Computed values

At the PBEsol+SOC level, MgCr5S8 [F-43m] shows a total magnetic moment per atom of 1.14 μB per atom. According to DFT (r2SCAN), CoO4TiV [Cm, #8] has a total magnetic moment per atom of 0.00 μB per atom. At the DFT (r2SCAN) level, β-Mn2V2O7 [C2/m] (-2.4% biaxial strain in the (001) plane, other dimensions held) shows a total magnetic moment per atom of 0.91 μB per atom. According to PBEsol+U, EuI2 [Pnma, #62] has a total magnetic moment per atom of 2.33 μB per atom. According to DFT (r2SCAN), Al5Co2Ni2Ru [P4mm, #99] (-1.5% [001] uniaxial strain) has a total magnetic moment per atom of 0.08 μB per atom. According to DFT (r2SCAN), H2OPu2S [P-4m2, #115] has a total magnetic moment per atom of 1.67 μB per atom. According to BEEF-vdW, KMnOSe [P4/nmm, #129] (remark: not the ground state) has a total magnetic moment per atom of 1.00 μB per atom. At the HISS level, La4MoSbSe2 [P2/m, #10] shows a total magnetic moment per atom of 0.14 μB per atom. At the hybrid DFT (HSE06) level, Y2CoPt [P4/mmm] shows a total magnetic moment per atom of 0.16 μB per atom. At the WC level, MnP2W [P63/mmc, #194] shows a total magnetic moment per atom of 0.40 μB per atom. According to rVV10+U, O8U3 [Cmmm, #65] (input structure: Cmmm, No. 65) has a total magnetic moment per atom of 0.22 μB per atom. At the DFT (r2SCAN) level, AmI3 [P63/m, #176] shows a total magnetic moment per atom of 1.50 μB per atom. According to hybrid DFT (HSE06), O6V2W [C2, #5] (remark: not the ground state) has a total magnetic moment per atom of 0.44 μB per atom. According to hybrid DFT (HSE06), CrNi9Rh2 [P4/mmm, #123] has a total magnetic moment per atom of 1.10 μB per atom. At the optB86b-vdW+U level, CuNb2O6 [P42/mnm, #136] shows a total magnetic moment per atom of 0.11 μB per atom. According to vdW-DF-C09, Co5MoTaW [Cm, #8] (cell parameters taken from WTaMoRu5) has a total magnetic moment per atom of 0.00 μB per atom. At the DFT (PBEsol) level, Al3Fe2Ru [P4/mmm, #123] (remark: doubtful: it relaxed to a cell whose proportions differ from the given one's by over 8%) shows a total magnetic moment per atom of 0.26 μB per atom. According to DFT (r2SCAN), Fe2Sn [P-3m1, #164] has a total magnetic moment per atom of 1.76 μB per atom. At the hybrid DFT (HSE06) level, rock-salt TbTe (+2% equibiaxial strain in (110), other strain components zero) shows a total magnetic moment per atom of 3.12 μB per atom. According to WC, AlCoPtZr [F-43m, #216] has a total magnetic moment per atom of 0.38 μB per atom. At the TASK level, ZnMoF6 [P4/mmm] (P4/mmm order with 33% unlike pairs) shows a total magnetic moment per atom of 0.27 μB per atom. At the AM05 level, RbOsF6 [R-3m] shows a total magnetic moment per atom of 0.38 μB per atom. At the rMS-RPBEl level, post-perovskite Fe2O3 [Cmcm, #63] (-2.4% (001) biaxial strain) shows a total magnetic moment per atom of 1.87 μB per atom. In experiments on unstrained Fe2O3 (γ (maghemite), cubic), the saturation moment per atom is 0.48 μB. According to hybrid DFT (HSE06), UOsGa5 [P4/mmm] has a total magnetic moment per atom of 0.00 μB per atom. According to OFR2, Ti3CrC4 [Cmmm] has a total magnetic moment per atom of 0.21 μB per atom. At the DFT (PBEsol) level, Fe6MnPt [Pmm2, #25] shows a total magnetic moment per atom of 2.11 μB per atom. At the optB88-vdW level, AlBaO6Ti2 [Cm, #8] (+2% [001] uniaxial strain) shows a total magnetic moment per atom of 0.10 μB per atom. At the DFT (r2SCAN) level, B2NiO4 [C2/c, #15] (↑↑↓↓ spin order) shows a total magnetic moment per atom of 0.00 μB per atom. According to optPBE-vdW, CoRu3V4 [P4/mmm, #123] has a total magnetic moment per atom of 0.18 μB per atom. At the WC level, Ag3Co3PtRh [P-4m2, #115] shows a total magnetic moment per atom of 0.84 μB per atom. At the mBEEF level, O4OsRb4 [C2/m, #12] shows a total magnetic moment per atom of 0.22 μB per atom. At the DFT (r2SCAN) level, AlLa2NiO6 [R-3, #148] (↑↓↑↓ spin stacking of (10-11) planes) shows a total magnetic moment per atom of 0.00 μB per atom.